crystal & space group & case & theory & remark & result \\
\hline
Zn6Zr5Y & Immm, orthorhombic & - & r2SCAN meta-GGA & - & density of states N(E) averaged over approximately EF ± 0.4 eV 0.648 states/eV per atom \\
PbIn4Ge3Te4 & Pm, monoclinic & - & r²SCAN+D3(BJ) & - & mean interatomic distance between germanium and its 4 nearest neighbouring atoms 2.595 Å; mean interatomic distance between lead and its 4 nearest neighbouring atoms 2.747 Å \\
HfTaSi & P4/nmm & (100) surface, 11.3 Å film & HSE06 hybrid DFT & - & calculated energy band gap 0.0 eV \\
α-zinc phosphide & P4_2/nmc, tetragonal & molybdenum replacing zinc (MoZn) (site 3 of 3), 1/24 substitution & r2SCAN meta-GGA & - & energy of substitution 2.1 eV \\
BiSnCu2 & P-3m1, trigonal & - & DFT (PBEsol) & without LO-TO splitting & highest-frequency Γ mode without LO–TO splitting 225 cm-1 \\
(0001)-oriented Au3Mn surface & P6_3/mmc, hexagonal & slab thickness = 11.7 Å & LDA (VWN) & not the ground state & density of states N(E) averaged over approximately EF ± 0.2 eV 0.485 states/eV per atom; maximum local spin moment 4.122 μ_B \\
(010)-oriented Cu4NiCo surface & Cm, monoclinic & slab thickness = 6.1 Å & HSE06 hybrid DFT & doubtful & work function Φ 4.2 eV \\
Nb2PdS6 & C2/m, monoclinic & chlorine replacing sulfur (ClS) (site 1 of 3), x_Cl = 8.33% & DFT-LDA & - & density of states N(E) averaged over approximately EF ± 0.4 eV 0.230 states/eV per atom \\